gas-phase dissociative electron attachment e⁻ + Ni(MeCp)(OH) → Ni(OH) + MeCp⁻
functional: ωB97M-V//ωB97X-D3(BJ)
remark: not checked against measurements
thermodynamic threshold (T = 0 K): 1.77 eV

neutral loss of CO on electron ionization of gaseous MoCl(CO)5 (products: MoCl(CO)4⁺ + CO + 2 e⁻)
functional: ωB97M-V//ωB97X-D3(BJ)
remark: not checked against measurements; a ground state's spin is unsure
thermodynamic threshold (T = 0 K): 9.00 eV

the gas-phase dissociative ionization e⁻ + CrO2Me2 → Cr(O)Me2⁺ + O + 2 e⁻
functional: B2GP-PLYP-D3(BJ)//ωB97X-D3(BJ)
remark: not checked against measurements; the double hybrid and the other functionals disagree; spin-contaminated
thermodynamic threshold (T = 0 K): 14.92 eV

F⁻ production by DEA to gas-phase SnF2I with SnFI as the neutral fragment
functional: B2GP-PLYP-D3(BJ)//ωB97X-D3(BJ)
remark: not checked against measurements
thermodynamic threshold (T = 0 K): -0.48 eV

the gas-phase dissociative ionization e⁻ + ZrH2F → ZrHF⁺ + H + 2 e⁻
functional: PBE0-D3(BJ)//ωB97X-D3(BJ)
remark: not checked against measurements
thermodynamic threshold (T = 0 K): 10.09 eV

electron-induced loss of a singly charged bromine cation from gas-phase WO2Br2 leaving neutral WO2Br and 2 free electrons
functional: r2SCAN-D4//ωB97X-D3(BJ)
remark: not checked against measurements
thermodynamic threshold (T = 0 K): 15.92 eV

the gas-phase dissociative ionization e⁻ + SnCl2(NH2)2 → SnCl2(NH2) + NH2⁺ + 2 e⁻
functional: ωB97M-V//ωB97X-D3(BJ)
remark: not checked against measurements
thermodynamic threshold (T = 0 K): 14.16 eV

SiF2(NH2)⁺ formation from gas-phase SiF3(NH2) (e⁻ + SiF3(NH2) → SiF2(NH2)⁺ + F + 2e⁻)
functional: PBE0-D3(BJ)//ωB97X-D3(BJ)
remark: not checked against measurements
thermodynamic threshold (T = 0 K): 14.40 eV